Simulation summary

Calculations on the gas-phase ligand exchange Ti(N(CH3)2)2Cl2 + Si2H6 → TiH(N(CH3)2)Cl2 + CH3N(CH3)SiH2SiH3 with ωB97X-D3(BJ) yield a length of the reacting Ti–N bond in the first reactant of 1.84 angstrom, a Ti–N Mayer bond order in the first reactant (reacting bond) of 1.15, a Hirshfeld partial charge on the Ti atom of the first reactant of 0.45 e, a reacting Si-H bond distance in reactant 2 of 1.49 angstrom, a Mayer bond order (MBO) of the reactive Si–H bond in the second reactant of 0.95 and a partial atomic charge (Hirshfeld) on the reacting silicon of the second reactant of 0.2 e.
With ωB97X-D3(BJ), we obtain for the gas-phase protolysis Ti(CH3)2Cp2 + N2H4 → Ti(NH2NH)(CH3)2Cp + CpH a length of the newly formed Ti–N bond in the first product of 1.88 angstrom, a Mayer bond order of the new Ti-N bond in the first product of 1.32, a net atomic charge of Ti in the first product by Hirshfeld partitioning of 0.39 e, a d(H–C) of the new bond in the second product of 1.11 angstrom and a MBO(H–C) for the new bond in the second product of 0.92.
With ωB97X-D3(BJ), we obtain for the gas-phase ligand exchange Ti(N(CH3)2)3Cp + SiH2Cl2 → Ti(N(CH3)2)2CpCl + SiH2ClN(CH3)2 a length of the reacting Ti–N bond in the first reactant of 1.91 angstrom, a Ti–N Mayer bond order in the first reactant (reacting bond) of 1.00, a Hirshfeld partial charge on the Ti atom of the first reactant of 0.44 e, a reacting Si-Cl bond distance in reactant 2 of 2.04 angstrom, a Mayer bond order (MBO) of the reactive Si–Cl bond in the second reactant of 1.18 and a Hirshfeld charge on Si in the second reactant of 0.35 e.
Calculations on the saddle point on the gas-phase silylation path Ti(N(CH3)2)4 + SiH2Cl2 → Ti(N(CH3)2)3(SiHCl2) + HN(CH3)2 (singlet channel, step 2 out of 2) with ωB97X-D3(BJ) yield a Ti–N distance (bond broken in the reaction) of 2.18 angstrom, a bond order (Mayer) of the Ti–N bond broken on going from reactants to products of 0.47, a H–Si distance (bond broken in the reaction) of 2.66 angstrom, a bond order (Mayer) of the H–Si bond broken on going from reactants to products of 0.00, a Ti-Si bond distance (bond that forms during the reaction) of 3.92 angstrom and a Mayer bond order of the Ti–Si bond formed in the reaction of 0.16.